Computed values

Crystal & Space group & Theory & Remark & Result \\
\hline
intermetallic Li5AgCu & Imm2 & r²SCAN & without LO-TO splitting & highest Γ-point phonon frequency 403 cm-1 \\
Sc5SeTe4 & R-3m & r²SCAN & - & compression modulus 70 GPa \\
SnSi7 & I-42m & DFT-LDA & without LO-TO splitting & highest Γ-point phonon frequency 509 cm-1 \\
vanadium molybdenum carbide (V3MoC4) & I4/mmm & PET-MAD-S 1.6 (machine-learned potential) & - & atomic volume 9 Å³/atom \\